Calculated properties

When an O atom (bonded to 2 In and 1 Ga at 1.82 to 2.22 Å) in low-density non-crystalline InGaZnO4 (mass density 4.75 g/cm³) (defect-free, melt-quenched sample 4) is calculated with LAK on r²SCAN geometries (remark: such values missed their lab check; a learned potential made the glass; the sign means little, as η is near 1), the nuclear quadrupole coupling constant C_Q of ¹⁷O is -3.17 MHz.